First-principles data

K3Ca2US6 (space group C2/m, no. 12) / r²SCAN+rVV10 shifted to the HSE06 gap / long-wavelength limit of the optical refractive index n∞ 2.06 / high-frequency dielectric constant ε∞ 4.24 / refractive index at 589 nm 2.14 / Δn(λ → ∞) 0.068 / Δn at 589 nm 0.085 / Abbe coefficient 17
PbRhIO6 (space group P312, no. 149) / r²SCAN shifted to the HSE06 gap / long-wavelength limit of the optical refractive index n∞ 2.27 / high-frequency dielectric constant ε∞ 5.14 / refractive index at 589 nm 2.39 / Δn(λ → ∞) 0.165 / Δn at 589 nm 0.218 / direct absorption onset at α = 1 μm⁻¹ 3.02 eV